With GGA-PBEsol, we obtain for MoTiHf₂O₈ (Cm, #8) (remark: doubtful: a missing or small moment may come from starting with too little spin, or none) an energy of formation of -3.0 eV/atom.